Simulation summary

Calculations on gaseous Fe(NO)⁻ (triplet, anion of: nitrosyliron) with ωB97X-D3(BJ) yield a zero point energy (ZPE) of 0.145 eV.
With ωB97X-D3(BJ), we obtain for gaseous CuF(dmap)⁺ (triplet, cation of: (1-dimethylamino-2-propoxo)fluorocopper) (remark: a ground state's spin is unsure; the ion is at best metastable) a zero point energy (ZPE) of 4.752 eV.
Calculations on gaseous TaH2F2 (name: difluorodihydridotantalum) with ωB97X-D3(BJ) yield a zero point energy (ZPE) of 0.442 eV, a lowest harmonic wavenumber ν̃_min of 130 cm⁻¹ and a highest harmonic vibrational frequency of 1960 cm⁻¹.
With ωB97X-D3(BJ), we obtain for gaseous Ta(O)Me3⁻ (doublet, anion of: trimethyloxotantalum) a zero point energy (ZPE) of 2.856 eV.
With ωB97X-D3(BJ), we obtain for gaseous AlCl2(StBu)⁺ (doublet, cation of: (tert-butanethiolato)dichloroaluminium) a zero point energy (ZPE) of 3.466 eV.
Calculations on gaseous SiOI⁻ (singlet, anion of: iodooxosilicon) with ωB97X-D3(BJ) yield a zero point energy (ZPE) of 0.099 eV.
With ωB97X-D3(BJ), we obtain for gaseous YCl2(OiPr)⁺ (doublet, cation of: dichloro(isopropoxo)yttrium) a zero point energy (ZPE) of 2.667 eV.
With ωB97X-D3(BJ), we obtain for gaseous GeCl3(OH) (name: trichloro(hydroxy)germane) a zero point energy (ZPE) of 0.496 eV, a lowest harmonic wavenumber ν̃_min of 108 cm⁻¹ and a highest harmonic vibrational frequency of 3880 cm⁻¹.